reaction Ru(CH2CHCHCH2)(PhEt)* → Ru(cyclo[C(CH2CH2)CHCHCHCHCH])(CH2CHCHCH2)* + H* on Ru(10-15) precovered with 5.9 O per nm², 1.69 nm² cell, PhEt: ethylbenzene | r2SCAN+rVV10//rev-vdW-DF2 (remark: the same calculation in rev-vdW-DF2 missed its lab check on clean surfaces' barriers; the layer rearranges into a higher form than its reference, and a lower one may exist; the search may have missed a lower arrangement of the layer) | barrier height from the adsorbed reactant to the transition state 0.60 eV | transition-state energy referenced to the vapour-phase reactant -2.72 eV
dissociation of adsorbed MoO₂Br₂ into adsorbed MoO₂Br and Br on Br-precovered Mo(321) (6.3 Br atoms per nm²), surface cell area 1.11 nm² | r2SCAN+rVV10//rev-vdW-DF2 (remark: the same calculation in rev-vdW-DF2 missed its lab check on clean surfaces' barriers; the layer rearranges into a higher form than its reference, and a lower one may exist; the saddle has no imaginary mode on a rigid slab) | barrier height from the adsorbed reactant to the transition state 0.44 eV
CH₃CHCHC* → CH₂CHCHC* + H* on Rh(100) | rev-vdW-DF2 (remark: this method missed its lab check) | barrier height from the adsorbed reactant to the transition state 0.56 eV
the reaction HCN* → CH* + N* on Al-terminated NiAl(100) | RPBE//rev-vdW-DF2 | barrier height from the adsorbed reactant to the transition state 1.36 eV | transition-state energy referenced to the vapour-phase reactant -0.35 eV